First-principles data

triclinic NbMnBiO$_{5}$ (space group P$\bar{1}$); r2SCAN+U; absolute value of the spin moment μ$_{S}$ at the Mn site (SOC included) 4.19 μ_B